First-principles data

AuAl2Te4 in P-3m1; r2SCAN+rVV10; enthalpy of formation -0.3 eV atom⁻¹
AgZr₇S₁₄ in P3̄, #147; r2SCAN+rVV10; ρ 3.97 g/cm³; E_coh 5.70 eV atom⁻¹; N(E_F) 0.298 per eV per atom
CaAs₂O₆ in P3̄1m, #162, neutral vacancy on the oxygen sublattice, μ_O at the O-rich limit; HSE06 hybrid DFT; defect formation enthalpy ΔH_f 4.2 eV
Mg₁₀ZnO₁₀(OH)F in R3̄m, #166; r2SCAN+rVV10; average volume per atom 9 Å^3/atom
Bi₃AsO₆ in P1̄, #2; HSE06 hybrid DFT; calculated direct band gap 3.85 eV
Rb₇Hg₄TlTe₄ in P4̄3m, #215; r2SCAN+rVV10; average volume per atom 38 Å^3/atom
Ca3Cr2Si3O12 in Ia-3d; r2SCAN+U; net magnetic moment μ 0.0 μ_B/atom
KLiO in P63/mmc, (10-11) surface; r2SCAN meta-GGA; E_vac − E_VBM (semilocal DFT) 2.04 eV; electron affinity E_ea calculated with a semilocal XC functional -1.23 eV
Ag₃Ga₂Te₅ in C2, #5; r2SCAN meta-GGA; G 12 GPa; elastic modulus 34 GPa
Ge₄Ir₄O₅ in P1̄, #2; r2SCAN meta-GGA; enthalpy of formation -0.8 eV atom⁻¹
ZnTaSbO6 in P42nm; HSE06 hybrid DFT; calculated VBM–CBM gap 4.4 eV
BaCu₄Se₃ in P4/mmm, #123; HSE06 hybrid DFT; calculated VBM–CBM gap 0.9 eV
Cs₃Sc₈Th₃Se₁₆ in R3̄m, #166; r2SCAN meta-GGA; bulk modulus B 50 GPa
Bi₆SeO₁₂ in R3̄, #148; r2SCAN meta-GGA; net magnetic moment μ 0.0 μ_B/atom
MgHf₄MoN₆ in C2/m, #12, hydrogen at an interstitial site; r2SCAN meta-GGA; binding energy for single-H insertion -1.70 eV; lattice volume expansion due to a single hydrogen interstitial 3.8 Å3; change in total magnetic moment of the cell on adding one H atom 0.00 Bohr magnetons
CuMg₂₃Cd₇GaO₃₂ in Cm, #8; r2SCANh; ρ 4.09 g/cm³
Na₇SrAl₈O₁₅N in P1, #1; derived from HSE06, and from the study of self-trapping (r2SCAN, with the carrier's self-interaction removed), with any spin-orbit correction; calculated energy gap, corrected for any spin-orbit coupling, minus the depth of the self-trapped hole (STH) state measured from the VBM 1.71 eV
Pt₃Sb in I4/mmm, #139; r2SCAN meta-GGA; average volume per atom 17 Å^3/atom
BaCuO₂(010) slab in Cmcm, #63; r2SCAN+U; ionization potential (IP) 3.0 eV
TiAl₁₂ in I4/m, #87; r2SCAN meta-GGA; average volume per atom 16 Å^3/atom
Na3SrTa4O12 in Im-3, (110) surface; r2SCAN meta-GGA; surface energy γ 1.5 J/m2
gamma-Ca₂GeO₄, nitrogen substituting for oxygen; r2SCAN, against HSE06's band edges; donor transition level below the conduction band minimum 4.15 eV; acceptor ionization energy 2.81 eV; deepest-level depth for N 2.65 eV
SrSO4 in I41/amd; HSE06 hybrid DFT; net magnetic moment μ 0.0 μ_B/atom
KBa₃CdAsS₃ in R3m, #160; r2SCAN meta-GGA; average volume per atom 33 Å^3/atom
ScCu₂₄Al₇ in Pm3̄m, #221; r2SCAN meta-GGA; enthalpy of formation -0.2 eV atom⁻¹
Bi₂O₃ in Cmcm, #63, spin-restricted; r2SCAN meta-GGA; enthalpy of formation -1.3 eV atom⁻¹ [experimental value: Bi2O3 (P21/c): formation enthalpy -570.7 kJ/mol (298 K)]
SrCaAlTaO₆ in R3, #146; r2SCAN meta-GGA; average volume per atom 11 Å^3/atom
Co₁₂Ir₂₃Zn₁₃ in P3m1, #156; r2SCAN meta-GGA; G 121 GPa; elastic modulus 313 GPa
Zn2SiO4-V in Imma; r2SCAN meta-GGA; enthalpy of formation -2.2 eV atom⁻¹ [experimental value: Zn2SiO4 (R-3): formation enthalpy -1636.7 kJ/mol (298 K)]
Ge₇Si₈TeS₃₂ in P2, #3; r2SCANh; ρ 2.77 g/cm³
Ni7Ti9O24 in R3; r2SCAN meta-GGA; average volume per atom 10 Å^3/atom
Y₄Bi₂ScInS₁₂ in C2/c, #15; HSE06 hybrid DFT; average volume per atom 25 Å^3/atom